Computed values

r2SCAN meta-GGA predicts that the (110) surface of Nb2MoCo [Fm-3m] (6.6 Å film) has a net magnetic moment μ of 0.3 μ_B/atom. HISS predicts that a (11-20)-cut slab of BaF6Mo (≈11-Å-thick layer, indices in the ordered crystal's lattice basis) has a net magnetic moment μ of 0.2 μ_B/atom.